DFT results

the Wannier-Mott model (on r2SCAN's masses and permittivity) predicts that BiMgSbO6 [P42nm] (remark: by the Wannier-Mott model) has a calculated electron–hole binding energy counted in the optical gap E_opt of 0.13 eV.

the Wannier-Mott model (on r2SCAN's masses and permittivity) predicts that trigonal Ga11Al12Ge2As23 [#156] (remark: by the Wannier-Mott model) has a calculated electron–hole binding energy counted in the optical gap E_opt of 0.01 eV.

the Wannier-Mott model (on r2SCAN's masses and permittivity) gives rhombohedral Li4Ho3ScTe8 [#166] (remark: by the Wannier-Mott model; 4f levels left out) a calculated electron–hole binding energy counted in the optical gap E_opt of 0.04 eV.